Rb4Mg2PbSn (space group Amm2) was studied in r2SCAN, where its hole mass (along b) equals 0.76 m_e, its hole mass (along a) equals 1.6 m_e and its hole mass (along c) equals 4.0 m_e. Sr₂NiCuSn₄ (space group Amm2, #38) was studied in r2SCAN, where its quadrupole coupling size (Cu) equals 4.57 MHz and its highest NQR line (Cu) equals 2.49 MHz. Cu₂FeGeS₄ (space group I-4, #82) was studied in r2SCAN, where its elastic constant (C16) equals 0.8 GPa. Within r2SCAN, C15 TiCo₂ (space group Fd-3m, #227) is found to have a site moments (Ti) of -0.65 μB and a site moments (Co) of 1.54 μB. Ba2CaUO6 (space group P21/c) was studied in r2SCAN, where its electrons per atom (filled shells, Ba 5p) equals 5.9, its band centre from the valence band top (filled shells, Ba 5p) equals -10.73 eV, its electrons per atom (filled shells, U 6d) equals 1.8, its band centre from the valence band top (filled shells, U 6d) equals -2.75 eV, its electrons per atom (filled shells, U 5f) equals 2.5 and its band centre from the valence band top (filled shells, U 5f) equals -1.61 eV. Within r2SCAN+rVV10 shifted to the HSE06 gap, C₆H₁₆Cl₂N₄O₁₀ (space group P2₁/c, #14) is found to have a refractive index at 589 nm (at 55° from c) of 1.58, a refractive index at 589 nm (along b) of 1.62 and a refractive index at 589 nm (at 17° from a) of 1.66. NaPbCrF₆ (space group P-31c, #163) was studied in r2SCAN+U, where its hole mass (in the ab plane) equals 4.1 m_e and its hole mass (along c) equals 2.3 m_e. Within r2SCAN+U shifted to the HSE06 gap, BiFeF₆ (space group R-3, #148) is found to have an onset of direct absorption at 1 per μm of 4.28 eV, a theoretical onset above band gap of 0.09 eV, an onset of direct absorption at 10 per μm of 4.45 eV, a direct absorption at 589 nm of 0.00 per μm and an efficiency of an ideal solar cell 0.5 μm thick by direct absorption of 0.0 %. Cu8Al (space group I4/mmm) was studied in r2SCAN, where its bulk modulus equals 158 GPa. C17H17N3Zn (space group C2/c) was studied in r2SCAN+rVV10, where its mean Bader basin volume (N) equals 13.5 Å³, its mean Bader basin volume (H) equals 6.8 Å³, its mean Bader basin volume (Zn) equals 12.9 Å³ and its mean Bader basin volume (C) equals 10.5 Å³. Within r2SCAN+U, Cs₂VF₆ (space group Cmcm, #63) is found to have a mean Bader basin volume (Cs) of 33.1 Å³, a mean Bader basin volume (V) of 6.5 Å³ and a mean Bader basin volume (F) of 15.3 Å³. C₁₈H₁₈N₂O (space group P-1, #2) was studied in r2SCAN+rVV10, where its volume equals 8.9 Å³/atom.